crystal  system  functional  remark  result
H-terminated Si(001)-(2×1) under −3.0% biaxial strain  reaction Ge2H6(g) + H* → GeH3* + GeH4(g) (exchange with a surface group; the two bonds swap partners) at a surface Si atom, 2.22 nm² cell  ωB97M-V//r²SCAN+rVV10 with a CCSD(T) cluster correction  not checked against measurements; a lower path may exist  energy barrier measured from the adsorbed state 3.13 eV; apparent activation energy (TS relative to the separated reactants) 2.71 eV; energy barrier of the reverse surface reaction, from adsorbed products 3.11 eV; energetic span of the reaction path, desorption included (largest rise from any state to a later one) 3.13 eV
adsorbate-free anatase TiO2(101)  etch step *Ti + *OH + HCl(g) → *Ti-Cl + H2O(g) (HCl turning OH into H2O; once the site has reacted with 1 HCl), 1.16 nm² cell  ωB97M-V//r²SCAN+rVV10  not checked against measurements; the barrier may be largely the molecule's release from another site  energy barrier from the adsorbed state 0.63 eV; energy of the transition state relative to the isolated reactants -0.01 eV; transition-state energy relative to the adsorbed products 0.60 eV; effective barrier including desorption, defined as the largest rise from any state to a later state 0.73 eV
bare α-Al2O3(0001)  etch step CHF3(g) → CF2 (near the surface, with no covalent bond to it) + F (on 1 Al) + H (on 1 O) (CHF3 breaking its C-F bond), 1.37 nm² cell  RPBE//r²SCAN+rVV10  not checked against measurements  energy barrier from the adsorbed state 0.54 eV; energy of the transition state relative to the isolated reactants 0.36 eV; reverse reaction barrier 0.10 eV
Si0.5Ge0.5(100)-(2×1) with its dimer atoms each bearing one H  etch step (*Si)2(*SiH)GeF + HF(g) → (*Si)(*SiH)GeF2 + *SiH (HF breaking the Ge-Si back bond), at a site where one Ge atom starts bonded to F at 1.76, Si at 2.40, Si at 2.41, Si at 2.45 Å, 1.22 nm² cell  r²SCAN+rVV10  this method missed its lab check on barriers; one random arrangement of the alloy  energy barrier from the adsorbed state 1.82 eV; energy of the transition state relative to the isolated reactants 1.26 eV; reverse reaction barrier 1.41 eV
(2×1)-reconstructed Ge(100) surface with each dimer atom capped by a single F  etch step (*Ge)2(*GeF)GeF + HF(g) → (*Ge)2GeF2 + *GeHF (HF breaking the Ge-Ge dimer bond), 1.28 nm² cell  HSE06-D3(BJ)//r²SCAN+rVV10  r2SCAN+rVV10 missed its lab check on barriers  activation energy Ea with respect to the adsorbed reactant state 1.29 eV; E(TS) − E(separated reactants) 0.94 eV; Ea,rev 1.63 eV
methylated a-SiO2 slab modeling SiOCH, bearing 2.8 Si-CH3 groups and 1.4 OH groups per nm²  reaction O-H* + CoCp2 → O-Co(C5H5)* + CpH (CoCp2 = bis(cyclopentadienyl)cobalt), 1.45 nm² cell  HSE06-D3(BJ)//r²SCAN+rVV10  r2SCAN+rVV10 missed its lab check on barriers; a spin crossing wasn't calculated; its electronic state is in doubt; one patch of a glass that a learned potential made; the slab may have a lower form  reaction barrier from the adsorbed state 1.10 eV; apparent barrier (transition state vs. separated reactants) 0.36 eV
a-SiCN:H with 39 at.% H (modeled as Si36N22C28H54)  reaction Si-C + HCl → Si-Cl + H-C of one molecule with one Si-C bond, at the bond with the lowest transition state found  rev-vdW-DF2 on r²SCAN+rVV10 geometries  barely checked against measurements; the glass is a bond-switching model; probably about 0.2 eV too low, to judge by coupled cluster on molecules; the molecule may have easier ways to react  activation energy relative to the molecule's lowest-energy state next to the bond 0.29 eV
TiN(100) (clean surface)  reaction AlMe3 → C3H8Al* + H* (by C-H scission, with the H going to the surface's N; AlMe3 = trimethylaluminium), 1.16 nm² cell  RPBE//r²SCAN+rVV10  r2SCAN+rVV10 missed its lab check on barriers  reaction barrier from the adsorbed state 1.55 eV; apparent barrier (transition state vs. separated reactants) 1.05 eV